Computed values

When one impact of a neutral 35 eV Ar atom on Si0.5Ge0.5(100)-p(2×2) (clean, buckled dimers) (incident along the normal, aimed at a point 0.1 Å from the highest Si atom, on a line that passes 0.10 Å from Si 0.9 Å below the top and 1.97 Å from Ge 3.1 Å below the top, slab at 0 K) is calculated with r2SCAN molecular dynamics (remark: the slab is thin for this impact; one trajectory, not a mean), the Ar projectile depth at deepest penetration (from the topmost host atom, positive downward) is 0.10 Å.